Simulation summary

compound & space group & theory & result \\
\hline
Mg-Pt compound MgPt & P4/mmm, No. 123 & r2SCAN-L & net magnetic moment μ 0.00 μ_B/atom \\
calcium cobalt silicide CaCo2Si2 & Pnma, No. 62 & r²SCAN & charge-current spin polarization P_j (majority spin positive) 0.00 %; minimum directional plasma frequency 1.87 eV; largest principal plasma frequency 3.66 eV; product of bulk resistivity and electron mean free path 19.3 10⁻¹⁶ Ω m²; resistivity times electron mean free path along the axis where the product is smallest 11.4 10⁻¹⁶ Ω m²; resistivity–mean free path product along the least favorable axis 41.4 10⁻¹⁶ Ω m² \\